formula & case & functional & remark & energy of the transition state relative to the gas-phase reactant [eV] \\
\hline
cleavage of CH3OH* into CH2OH* and H* on the (10-15) face of ruthenium predosed with 2.4 Me-amd per square nanometre & 1.69 nm² cell, Me-amd: N,N'-dimethylacetamidinate & rev-vdW-DF2 & this method missed its lab check on clean surfaces' barriers; any barrier to entering the layer is left out & -0.08 \\